Computed values

With PBEsol on r2SCAN+rVV10 geometries, we obtain for a free-standing (101) film of 5 cation layers cut from tetragonal (P42/nmc) Hf0.5Zr0.5O2 (indexed on a 3.6 × 3.6 × 5.2 Å cell, Hf and Zr in alternate planes, with 1 × (O replaced by 2 F) on each face per 45 Å² cell) (remark: not checked against measurements; the bare film is only metastable) an energy change from the bare film (per O replaced by 2 F, taking up HF and giving off H2O, negative if favorable) of -2.376 eV.

Calculations on an antipolar Pbca HfO2 (100) slab in vacuum (6 cation layers) (orientation given for a 10.0 × 5.2 × 5.0 Å bulk cell, each surface carrying 1 adsorbed NH3 per 26 Å²) with r2SCAN on r2SCAN+rVV10 geometries (remark: not checked against measurements; the bare film is only metastable) yield an energy change from the bare film (per NH3 taken up, negative if favorable) of -1.592 eV.